Simulation summary

Task: estimate the PBEsol result for Pca2₁ HfO2 with 6.25% La on cation sites and compensating vacancies on 1.56% of O sites, dopants filling adjacent cation planes perpendicular to the b axis in turn (stress-free, Hf30La2O63 cell, uniform polarization reversal with oxygen crossing the cation planes, through Pbcm) (remark: not checked against measurements).
Answer: ferroelectric switching barrier 162.4 meV per formula unit, total energy change on polarization reversal with the dopant configuration frozen -0.2 meV per formula unit and spontaneous polarisation along c, taken as half the switched charge 66.8 μC/cm2

Task: estimate the HSE06 on r²SCAN geometries result for a Zn atom (bonded to 4 O; 3.38 Å from the defect) at interstitial H (charge -1; as a hydroxyl; nearest metals Zn at 2.2 Å, Zn at 2.4 Å, Zn at 2.5 Å, Zn at 2.6 Å and Zn at 2.7 Å) in amorphous ternary oxide containing gallium and zinc in a mole ratio of 1 to 2 (remark: such values missed their lab check; a learned potential made the glass; metals trap two of the electrons, and in HSE06 such forms are almost never as stable as charge +1; includes a lasting rearrangement of the glass).
Answer: C_Q(⁶⁷Zn) 28.9 MHz

Task: estimate the rev-vdW-DF2 result for the band of the N-H stretch of NH bonded to Hf and N (one mode per cell) at the reacting site after the step O-HfCl3* + Me2NNH2 → O-HfCl2(NHNMe2)* + HCl (earlier: HfCl4 binds at O-H and loses Cl as HCl) on α-cristobalite SiO2(101) with 4.9 single silanols per nm² (1.6 nm² cell) (remark: such values missed their lab check in r2SCAN+rVV10; the product may have lower forms).
Answer: band position (harmonic approximation) 3377 cm⁻¹

Q: What does optB88-vdW//rev-vdW-DF2 give for the reaction cyclo[C(CC)CCHCHCH]* → CCHCHCHCCC* on Al/Ru-terminated RuAl(110) (remark: the same calculation in rev-vdW-DF2 missed its lab check)?
A: The energy barrier for the surface reaction from the adsorbed initial state is 0.93 eV.

Task: estimate the DD-r²SCAN result for Mn on the Hf site (MnHf) in HfSiO4 [I4_1/amd] (net spin 3 μB at charge 0 and 4 μB at charge -1) (remark: such values missed their lab check).
Answer: classical (Franck-Condon) emission energy for radiative electron capture at charge 0 5.46 eV, vertical optical ionization energy, electron to the conduction band, initial charge state -1 8.11 eV, vertical optical emission energy, defect to valence band, charge -1 before capture 0.48 eV and vertical optical ionization energy, hole to the valence band, initial charge state 0 3.12 eV

Q: What does RPBE give for Nb on the Zr site (NbZr) in rock salt ZrN (remark: not checked against measurements)?
A: The defect relaxation volume is -2.8 Å3, the slope of the defect formation energy versus biaxial strain in the (001) plane (tensile positive) is 64 meV/% and the strain coefficient of the formation energy for uniaxial stress along [100], tension positive is 26 meV/%.

Task: estimate the ωB97X-D3(BJ) result for gaseous Mg(OiPr)2 (name: diisopropoxomagnesium).
Answer: zero-point energy correction 5.351 eV

Q: What does r²SCAN on HSE06 geometries give for As on the Si site next to Mg on the Si site (AsSi–MgSi) in 4H-SiC (4H polytype, charge +1, spin 1, on the hexagonal site of Si and the quasi-cubic site of Si, about Cs symmetry, nucleus: C with 3 Si at 1.85 to 1.86 Å and 1 Mg at 2.13 Å, with the most spin)?
A: The atomic spin population (Voronoi partitioning) is 0.464 electrons.